Calculated properties

| Formula | System | Functional | Remark | Result |
|---|---|---|---|---|
| cleavage of the Si–N bond of the silicon nitride cluster model Si(NH2)2(OH)-NHSiH3 by HF in aqueous solution | no further explicit waters, etchant at 1 mol/L, associative path | DLPNO-CCSD(T)/CBS//B3LYP-D4 plus ωB97M-V/SMD solvation | this method missed its lab check; probably overstates the barrier, as another protonated group would leave first; ωB97M-V's Si-N barriers are far below those from measured etch rates | Gibbs energy of activation at 25 °C taken as the largest increase from the reactants or any preceding minimum 118.7 kJ mol⁻¹; log10 of the reaction rate per bond in 1/s from the Eyring equation at 25 °C with 1 M etchant -8.0 |
| near-interface La_Hf in an a-HfO2/a-SiO2 stack | 0.4 Å into the amorphous SiO2 from interface 2, at a site bonded to 7 O, Fermi level at the VBM of amorphous HfO2, against double hcp La and hcp Hf | HISS | one site in one model; a hybrid's energy for a metal is a doubtful reference; not checked against measurements | formation energy of the defect with charge q = -1 3.73 eV |